Simulation summary

- bare bixbyite In2O3(111), surface In atom (bonded to 5 O, and to Cl of the adsorbate; 0.9 Å below the adsorbate-free surface's top heavy atom; one of 2 alike) beside reacted MoO2Cl2 (split into ClMoO2 (on In and O) and Cl (on In)), coverage 0.56 per nm²: r²SCAN on r²SCAN+rVV10 geometries (remark: other products may be lower) Bader atomic charge q(In) in the electronic ground state 1.89 e, final-state Bader charge of In, including the core-hole charge 2.32 e, max–min spread in initial-state In 3d5/2 chemical shifts among like atoms 0.24 eV